Computed values

An O atom (bonded to 2 In and 1 Ga at 1.84 to 2.16 Å) in amorphous InGaZnO4 of low density (5.53 g/cm³) (defect-free, quenched sample 2) was studied in LAK on r2SCAN geometries (remark: such values missed their lab check; a learned potential made the glass; the sign means little, as η is near 1), where its ¹⁷O C_Q equals 4.12 MHz.